At the DFT (PBEsol) level, orthorhombic BTO (BaTiO3) in Amm2, #38 (at a (001) biaxial strain of -2.4%) shows a theoretical largest spacing between adjacent energy levels near the Fermi level of 2.056 eV and a theoretical energy gap between occupied and unoccupied states of 2.056 eV. In experiments on BaTiO3 (P4mm), the band gap is 3.3 eV (n-type).
According to LAK, La substituting for Sr (12-fold site) in Ruddlesden–Popper O7Sr3Ti2 in I4/mmm, #139 (site fraction 1/6) (remark: doubtful: the moment doesn't fit the electron count, so bands are partly filled on this k-mesh) has a theoretical largest spacing between adjacent energy levels near the Fermi level of 2.623 eV and a theoretical energy gap between occupied and unoccupied states of 0.000 eV. As measured, undoped O7Sr3Ti2 (layered perovskite, I4/mmm) has a band gap of 3.2 eV.
According to DFT (PBE), P substituting for S (next to 1 Cd and 3 Zn) in monoclinic Cd3S3Se2Zn2 in Cm, #8 (site fraction 1/9) has a theoretical largest spacing between adjacent energy levels near the Fermi level of 1.252 eV and a theoretical energy gap between occupied and unoccupied states of 0.000 eV.
At the PBE0 level, monoclinic niobium tetrabromide (NbBr4) in C2/m, #12 shows a theoretical largest spacing between adjacent energy levels near the Fermi level of 2.530 eV and a theoretical energy gap between occupied and unoccupied states of 2.530 eV.
At the DFT (PBE) level, wurtzite aluminum antimonide shows a theoretical largest spacing between adjacent energy levels near the Fermi level of 0.930 eV and a theoretical energy gap between occupied and unoccupied states of 0.930 eV. When AlSb (zincblende, F-43m) is measured, the band gap is 1.62 eV.
According to DFT-LDA, Ga substituting for Mn in calcite-type manganese(II) carbonate (site fraction 1/8) has a theoretical largest spacing between adjacent energy levels near the Fermi level of 0.832 eV and a theoretical energy gap between occupied and unoccupied states of 0.043 eV.
According to r2SCAN+rVV10, a neutral O vacancy (site 5 of 6) in La3YO6 in P3m1 (40-atom cell) has a theoretical largest spacing between adjacent energy levels near the Fermi level of 3.156 eV and a theoretical energy gap between occupied and unoccupied states of 0.949 eV.
At the DFT-LDA level, a neutral Ti-on-Mg antisite defect in a sheet of magnesium metatitanate (MgTiO3) (30-site supercell) shows a theoretical largest spacing between adjacent energy levels near the Fermi level of 2.774 eV and a theoretical energy gap between occupied and unoccupied states of 0.000 eV.